DFT results

We ran PBEsol on HfZr5N6 [C2/m] and found that its average DOS within approximately ±0.4 eV of the Fermi level is 0.309 states/eV per atom.

We ran PBEsol on YBCO (YBa2Cu3O7) (+1% uniaxial strain along [100]) (remark: doubtful) and found that its average DOS within approximately ±0.4 eV of the Fermi level is 0.333 states/eV per atom.

We ran PBE on La2Ni4Zn3Ge3 [P6/mmm] (-2.4% (0001) biaxial strain) and found that its average DOS within approximately ±0.4 eV of the Fermi level is 0.501 states/eV per atom.

We ran r2SCAN on ZrMoN2 [P3m1] (+3.38% [0001]/[1-100] shear strain) and found that its average DOS within approximately ±0.4 eV of the Fermi level is 0.410 states/eV per atom, its ΔE vs. the undeformed cell is 8.302 meV atom⁻¹ and its τ_shear is 6.890 GPa.

We ran PBE+D3(BJ) on Sn2S3Te [P3m1] (-2.4% (0001) biaxial strain) and found that its average DOS within approximately ±0.4 eV of the Fermi level is 0.307 states/eV per atom, its ΔE vs. the undeformed cell is 10.53 meV atom⁻¹ and its mean in-plane stress σ_∥ (positive = tensile) is -2.807 GPa.

When MoNbAl4 [P2] is calculated with PBEsol, the average DOS within approximately ±0.4 eV of the Fermi level is 0.766 states/eV per atom.

We ran LDA on Ga2NAs [Cm] (-0.5% biaxial strain in the (001) plane) and found that its average DOS within approximately ±0.4 eV of the Fermi level is 0.076 states/eV per atom.

We ran PBE+D3(BJ) on FeSbS4 [Cm] (+6.75% shear strain between [010] and [001]) and found that its average DOS within approximately ±0.4 eV of the Fermi level is 0.752 states/eV per atom, its largest local spin magnetic moment μ_spin is 1.846 Bohr magnetons, its ΔE vs. the undeformed cell is 1.660 meV atom⁻¹ and its τ_shear is 0.319 GPa.